First-principles data

## Y3SnN [Pm-3m, cubic]
r2SCAN meta-GGA results
shear modulus: 65 GPa
elastic modulus (E): 158 GPa